DFT results

C2NTaZr2 (P3m1); PBEsol; density of states within about 0.2 eV of the Fermi level: 0.300 states/eV per atom; shear modulus (Hill average): 182.5 GPa; Young's modulus (Hill average): 447.6 GPa; elastic constant C11: 506.8 GPa; elastic constant C12: 142.1 GPa; elastic constant C13: 170.7 GPa